First-principles data

Calculations on the gas-phase reaction GaMe2(OiPr) + NH3 → GaMe(NH2)(OiPr) + CH4 with CCSD(T)//PBE0-D3(BJ) (remark: not checked against measurements) yield a reaction enthalpy at 298 K of -52.1 kJ/mol.
With optB88-vdW//PBE0-D3(BJ), we obtain for the gas-phase reaction MoF6 → MoF5 + F a reaction enthalpy at 298 K of 437.2 kJ/mol.
With rev-vdW-DF2//PBE0-D3(BJ), we obtain for the gas-phase reaction Al(N(CH3)2)2(MeCp) → AlH(N(CH3)2)(MeCp) + CH3NCH2 (remark: not checked against measurements) a reaction enthalpy at 298 K of 132.1 kJ/mol.
With ωB97M-V//PBE0-D3(BJ), we obtain for the gas-phase reaction Ge(nPr)Cl3 → GeHCl3 + propene (remark: not checked against measurements) a reaction enthalpy at 298 K of 131.8 kJ/mol, a free energy change ΔG for the reaction at 298 K, 1 bar of 83 kJ/mol, a free energy change ΔG for the reaction at 500 K, 1 bar of 47 kJ/mol and a free energy change ΔG for the reaction at 700 K, 1 bar of 11 kJ/mol.
With rev-vdW-DF2//PBE0-D3(BJ), we obtain for the gas-phase reaction Al(C2H5)2Cp → Al(C2H5)(CH2)Cp + CH3 (remark: not checked against measurements) a reaction enthalpy at 298 K of 342.2 kJ/mol.
Calculations on the gas-phase reaction Ni(MeCp)2 + H2O → Ni(MeCp)(OH) + MeCpH with PBE0-D3(BJ) (remark: not checked against measurements) yield a reaction enthalpy at 298 K of 93.2 kJ/mol and a reaction entropy at 298 K and 1 bar of 45 J/(mol K).
Calculations on the gas-phase reaction SiMe3(O2CH) → SiHMe3 + CO2 with ωB97M(2)//PBE0-D3(BJ) (remark: not checked against measurements) yield a reaction enthalpy at 298 K of 79.6 kJ/mol.
With rev-vdW-DF2//PBE0-D3(BJ), we obtain for the gas-phase reaction vtms → SiH(CH3)3 + C2H2 (vtms: vinyltrimethylsilane, SiC5H12) (remark: not checked against measurements) a reaction enthalpy at 298 K of 180.9 kJ/mol.
With CCSD(T)//PBE0-D3(BJ), we obtain for the gas-phase reaction LaCl3 + H2O → LaCl2(OH) + HCl (remark: not checked against measurements) a reaction enthalpy at 298 K of 41.0 kJ/mol.
Calculations on the gas-phase reaction AsH2(tBu) → AsH3 + Me2C=CH2 with ωB97M(2)//PBE0-D3(BJ) (remark: not checked against measurements) yield a reaction enthalpy at 298 K of 85.5 kJ/mol.
Calculations on the gas-phase formation of MoOF3I and HF from MoOF4 and HI by protonolysis with ωB97M-V//ωB97X-D3(BJ) (remark: this method missed its lab check on transition metals' reaction enthalpies) yield an enthalpy of reaction at 298 K of 31.4 kJ/mol, a Gibbs free energy change for the reaction at 100 °C and 1 bar of 27.9 kJ/mol, a Gibbs free energy change for the reaction at 200 °C and 1 bar of 26.9 kJ/mol, a Gibbs free energy change for the reaction at 300 °C and 1 bar of 26.0 kJ/mol and a Gibbs free energy change for the reaction at 400 °C and 1 bar of 25.0 kJ/mol.
With CCSD(T)//PBE0-D3(BJ), we obtain for the gas-phase reaction Al(C2H5)Br2 → Al(C2H5)Br + Br (remark: not checked against measurements) a reaction enthalpy at 298 K of 425.4 kJ/mol.
With r2SCAN-D4//ωB97X-D3(BJ), we obtain for the gas-phase ligand exchange via proton transfer PtCl2(CO)2 + (CH3)3CNH2 → Pt((CH3)3CNH)Cl(CO)2 + HCl (remark: the same calculation in ωB97M-V missed its lab check on transition metals' reaction enthalpies) an enthalpy of reaction at 298 K of 70.5 kJ/mol.
Calculations on the gas-phase reaction Ru(PhEt)(chd) → Ru(chd) + PhEt (PhEt: ethylbenzene, chd: 1,3-cyclohexadiene) with ωB97M(2)//PBE0-D3(BJ) (remark: not checked against measurements; far from the other functionals) yield a reaction enthalpy at 298 K of 362.1 kJ/mol.
Calculations on the gas-phase reaction Al(N(CH3)2)2Cl → AlH(N(CH3)2)Cl + CH3NCH2 with ωB97M(2)//PBE0-D3(BJ) (remark: not checked against measurements) yield a reaction enthalpy at 298 K of 165.1 kJ/mol.
With r2SCAN-D4//PBE0-D3(BJ), we obtain for the gas-phase reaction AlCpI2 → AlCpI + I (remark: not checked against measurements) a reaction enthalpy at 298 K of 297.8 kJ/mol.
Calculations on the gas-phase oxidative addition RhCp + CH3OH → RhH(CH3O)Cp with PW6B95-D3(BJ)//ωB97X-D3(BJ) (remark: the same calculation in ωB97M-V missed its lab check on transition metals' reaction enthalpies) yield an enthalpy of reaction at 298 K of -99.6 kJ/mol.
With r2SCAN-D4//PBE0-D3(BJ), we obtain for the gas-phase reaction ZnCl(NHMe) → ZnHCl + HN=CH2 (remark: not checked against measurements) a reaction enthalpy at 298 K of 108.6 kJ/mol.
Calculations on the silyl-transfer reaction MoO2F2 + Si2H6 → MoO2(SiH3)F + SiH3F in the gas phase with PW6B95-D3(BJ)//ωB97X-D3(BJ) (remark: not checked against measurements; a species has a lower, rearranged form) yield an enthalpy of reaction at 298 K of -16.4 kJ/mol.
With PBE0-D3(BJ), we obtain for the gas-phase reaction Al(N(CH3)2)2(Me-amd) → Al(N(CH3)2)(Me-amd) + N(CH3)2 (Me-amd: N,N'-dimethylacetamidinate) (remark: not checked against measurements) a reaction enthalpy at 298 K of 371.6 kJ/mol and a reaction entropy at 298 K and 1 bar of 200 J/(mol K).
Calculations on the gas-phase reaction SiI4 + H2S → SiI3(SH) + HI with CCSD(T)//PBE0-D3(BJ) (remark: not checked against measurements) yield a reaction enthalpy at 298 K of 18.0 kJ/mol.
With PBE0-D3(BJ), we obtain for the gas-phase reaction V(OMe)4 → VH(OMe)3 + HCHO (remark: not checked against measurements) a reaction enthalpy at 298 K of 231.1 kJ/mol and a reaction entropy at 298 K and 1 bar of 173 J/(mol K).
With CCSD(T)//PBE0-D3(BJ), we obtain for the gas-phase reaction Ru(acac)2(CO)2 + H2 → RuH(acac)(CO)2 + Hacac (acac: acetylacetonato) (remark: not checked against measurements) a reaction enthalpy at 298 K of 59.5 kJ/mol.
With ωB97M-V//ωB97X-D3(BJ), we obtain for SiH3N(CH3)2 + Al(CH3)3 → SiH2(CH3)(N(CH3)2) + AlH(CH3)2 (ligand exchange, gas phase) (remark: not checked against measurements) an enthalpy of reaction at 298 K of -3.4 kJ/mol, a Gibbs free energy change for the reaction at 100 °C and 1 bar of -2.5 kJ/mol, a Gibbs free energy change for the reaction at 200 °C and 1 bar of -2.2 kJ/mol, a Gibbs free energy change for the reaction at 300 °C and 1 bar of -1.9 kJ/mol and a Gibbs free energy change for the reaction at 400 °C and 1 bar of -1.7 kJ/mol.
With CCSD(T)//PBE0-D3(BJ), we obtain for the gas-phase reaction SiBr4 + NH3 → SiBr3(NH2) + HBr a reaction enthalpy at 298 K of 10.4 kJ/mol.
Calculations on the gas-phase silylation Rh(C2H4)2(acac) + Si2H6 → Rh(C2H4)2(SiH3) + SiH3OC(CH3)(CHC(CH3)(O)) (acac: acetylacetonate) with ωB97M-V//ωB97X-D3(BJ) (remark: not checked against measurements) yield an enthalpy of reaction at 298 K of 24.5 kJ/mol, a Gibbs free energy change for the reaction at 100 °C and 1 bar of 10.7 kJ/mol, a Gibbs free energy change for the reaction at 200 °C and 1 bar of 7.0 kJ/mol, a Gibbs free energy change for the reaction at 300 °C and 1 bar of 3.3 kJ/mol and a Gibbs free energy change for the reaction at 400 °C and 1 bar of -0.4 kJ/mol.
With optB88-vdW//PBE0-D3(BJ), we obtain for the gas-phase reaction SiBr2(CH3)2 → C2H6 + SiBr2 (remark: not checked against measurements) a reaction enthalpy at 298 K of 180.0 kJ/mol.
Calculations on the gas-phase protolysis TiCpCl3 + CH3OH → Ti(CH3O)CpCl2 + HCl with PBE0-D3(BJ)//ωB97X-D3(BJ) (remark: the same calculation in ωB97M-V missed its lab check on transition metals' reaction enthalpies) yield an enthalpy of reaction at 298 K of 4.2 kJ/mol.
With PBE0-D3(BJ)//ωB97X-D3(BJ), we obtain for the gas-phase ligand exchange Ru(C2H5)Cp(CO)2 + AlI3 → RuCpI(CO)2 + Al(C2H5)I2 (remark: not checked against measurements) an enthalpy of reaction at 298 K of -6.1 kJ/mol.
With ωB97M-V//ωB97X-D3(BJ), we obtain for the gas-phase abstraction NbI5 + H → NbI4 + HI (remark: this method missed its lab check on transition metals' reaction enthalpies) an enthalpy of reaction at 298 K of -198.3 kJ/mol, a Gibbs free energy change for the reaction at 100 °C and 1 bar of -217.9 kJ/mol, a Gibbs free energy change for the reaction at 200 °C and 1 bar of -223.0 kJ/mol, a Gibbs free energy change for the reaction at 300 °C and 1 bar of -227.9 kJ/mol and a Gibbs free energy change for the reaction at 400 °C and 1 bar of -232.6 kJ/mol.
Calculations on CoCl2 + Al(CH3)3 → Co(CH3)Cl + Al(CH3)2Cl (gas-phase ligand exchange) with PW6B95-D3(BJ)//ωB97X-D3(BJ) (remark: not checked against measurements) yield an enthalpy of reaction at 298 K of -7.3 kJ/mol.
With ωB97M-V//PBE0-D3(BJ), we obtain for the gas-phase reaction Al(CH3CH(CH3)O)(CH3)2 → Al(CH3)3 + CH3CHO (remark: not checked against measurements) a reaction enthalpy at 298 K of 177.7 kJ/mol.